DFT results

* interstitial N at the Σ3 (111)[1-10] symmetric tilt grain boundary in RuAl with the CsCl structure, lowest-energy interstitial site, one solute atom per 0.62 nm²: r2SCAN meta-GGA (remark: not checked against measurements) ΔE for moving the solute from an interstitial site in bulk RuAl to the segregation site (negative = downhill) 0.24 eV